r2SCAN+U gives VNbMg$_{30}$O$_{32}$ [No. 123] an E$_{form}$ of -2.95 eV atom⁻¹.